Simulation summary

Mo2Re2S5Se3 in Pm was studied in PBE+D3(BJ), where its average bond length from Mo to its 6 closest atoms equals 2.467 Å and its average bond length from Re to its 6 closest atoms equals 2.438 Å.
Within PBE+D3(BJ), Mo2Nb2S3Se2Te3 in Pm is found to have an average bond length from Mo to its 6 closest atoms of 2.597 Å and an average bond length from Nb to its 6 closest atoms of 2.569 Å.